| Crystal | Symmetry | Functional | Result |
|---|---|---|---|
| intermetallic HfZr$_5$ | P$\bar{6}$2m | r2SCAN | position of the lowest plasmon resonance 7.83 eV |
| palladium telluride (Pd$_5$Te$_6$) | C2/m | r2SCAN | position of the lowest plasmon resonance 16.37 eV; hyperbolic spectral bandwidth Δ(ħω) 0.00 eV |